According to vdW-DF2, the (100) face of Mg3Pb4Se7 (space group C2/m) (8.3 Å thin film) has an electron affinity of 4.35 eV.
At the LDA level, the (110) surface of LiC2HO2 (space group P-1) (8.9 Å film) shows an electron affinity of 3.98 eV.
According to r2SCAN+rVV10, a sheet of IrSnS4 (space group P2/m) (2 layers) has an electron affinity of 5.35 eV.
According to GGA-PBEsol, the (11-20) surface of Mg2Zn3S3Te2 (space group R3m) (8.2 Å film) has an electron affinity of 3.43 eV.
According to HSE, the (100) face of In3PAs2 (space group Imm2) (8.5 Å thin film) has an electron affinity of 3.73 eV.
According to HISS, a 2D slab of Re2SSe2Te (space group P-1) (N = 2 layers) has an electron affinity of 3.93 eV.
According to AM05, the (10-11) surface of YScO3 (space group R-3) (18.2 Å film) has an electron affinity of 0.66 eV.
At the HSE level, the (100) surface of ThCrS3 (space group Pnma) (14.2 Å film) (remark: not the ground state; doubtful) shows an electron affinity of 4.19 eV.
According to TASK, a 2D slab of Ga4TeS3 (space group Cm) (N = 2 layers) (remark: doubtful) has an electron affinity of 2.85 eV.
At the mTASK level, the (001) face of BaCuAs (space group P213) (9.9 Å thin film) shows an electron affinity of 0.72 eV.
According to GGA-PBEsol, the (11-20) face of LiBa2AgP2 (space group P-6m2) (8.9 Å thin film) has an electron affinity of 2.34 eV.
At the r²SCAN level, the (11-20) face of Ga2Al2P3As (space group P3m1) (7.8 Å thin film) shows an electron affinity of 3.71 eV.
At the HSE level, the (100) face of CuHg2BS4 (space group I-4) (10.9 Å thin film) shows an electron affinity of 4.91 eV.
According to LDA, the (110) face of ScSeS (space group P-1) (11.5 Å thin film) has an electron affinity of 4.67 eV.
According to r²SCAN, the (11-20) face of BaHfAs2 (space group P63/mmc) (8.0 Å thin film) has an electron affinity of 2.88 eV.
At the optB86b-vdW level, the (11-20) face of Ca2SnTe3 (space group P-3m1) (13.4 Å thin film) shows an electron affinity of 3.29 eV.
According to HISS, the (010) surface of NbVO5 (space group P21/m) (9.2 Å film) has an electron affinity of 4.47 eV.
At the HSEsol level, the (10-11) face of Li2TeF6 (space group P-31m) (9.6 Å thin film) shows an electron affinity of 2.75 eV.
According to HSE, the (11-20) face of InAl4AsSb4 (space group R3m) (6.5 Å thin film) has an electron affinity of 4.66 eV.
According to HISS, the (100) face of NaFeF3 (space group Pnma) (11.3 Å thin film) (remark: doubtful: this k-mesh is coarse for a metal) has an electron affinity of 1.85 eV.
According to HSE, the (110) face of Ag2GeS2Se (space group Cmc21) (18.0 Å thin film) has an electron affinity of 4.43 eV.
According to GGA-PBEsol, the (010) face of Na5InO4 (space group Pmmn) (3.8 Å thin film) has an electron affinity of 2.62 eV.
At the GGA-PBEsol level, the (100) surface of CaFeCoC2 (space group I-4m2) (6.8 Å film) shows an electron affinity of 4.33 eV.
According to r²SCAN, the (010) surface of Cd2HgTe3 (space group Cmc21) (11.9 Å film) has an electron affinity of 4.08 eV.
According to r2SCAN+rVV10, the (010) surface of NaGaO2 (space group Pna21) (3.6 Å film) has an electron affinity of 2.92 eV.
At the GGA-PBEsol level, the (001) face of marrite (AgPbAsS3) (3.6 Å thin film) shows an electron affinity of 3.73 eV.
At the HSE level, the (11-20) surface of ZnMoF6 (space group R-3) (5.2 Å film) shows an electron affinity of 4.10 eV.
At the BEEF-vdW level, the (100) surface of Pb5Se4Te (space group Immm) (8.7 Å film) shows an electron affinity of 3.85 eV.
At the r²SCAN level, the (11-20) face of CuBiS2 (space group R-3m) (6.3 Å thin film) shows an electron affinity of 4.50 eV.
At the HSE level, the (100) face of Ag2CuInS4 (space group I-4) (5.6 Å thin film) shows an electron affinity of 4.34 eV.
At the r²SCAN level, the (100) face of Pb4STe3 (space group C2/m) (7.3 Å thin film) shows an electron affinity of 4.84 eV.
According to LDA, the (010) face of SrVO3 (space group P21/m) (5.9 Å thin film) has an electron affinity of 2.19 eV.